OFR2 gives BaSrLaRuO6 (F-43m) (remark: not the ground state) a calculated bandgap of 0.30 eV.
PET-OMat-S (machine-learned potential) gives hexagonal Co3GeHf3Si2 (#174) (remark: without LO-TO splitting) a highest optical phonon frequency at Γ of 407 cm⁻¹.